Simulation summary

- dehydrated surface of amorphous SiO2 bearing strained, exposed Si centers and 1.4 free OH groups per square nanometer, methoxo(methyl)bis(methylcyclopentadienyl)hafnium adsorbed, lateral cell area: 1.45 nm²: r2SCAN+rVV10 (remark: one patch of a glass that a learned potential made; the slab has a lower form) shortest distance from the molecule's O to the surface's Si 1.70 angstrom, shortest distance from the molecule's Hf to the surface's O 2.38 angstrom, maximum Hf-O bond strain in the molecule on adsorption 18 %, net molecular charge in the adsorbed state (Bader partitioning) 0.02 e
- H–Si(110) (every top-layer Si singly H-terminated), Mo(CO)6 adsorbed, lateral cell area: 1.25 nm²: r2SCAN+rVV10 shortest distance from the molecule's O to the surface's Si 3.54 angstrom
- clean (111) face of CoSi2 exposing a Si-Co-Si triple layer, RuO4 adsorbed, lateral cell area: 1.10 nm²: r2SCAN+rVV10 shortest distance from the molecule's O to the surface's Si 1.67 angstrom, shortest distance from the molecule's O to the surface's Co 2.15 angstrom, maximum Ru-O bond strain in the molecule on adsorption 18 %, net molecular charge in the adsorbed state (Bader partitioning) -2.90 e